Simulation summary

Mg6ZnSe7 (R-3m) was studied in SevenNet-0 (machine-learned potential), where its lowest optical-branch frequency at the BZ center (negative for an imaginary mode) equals 30.27 cm⁻¹.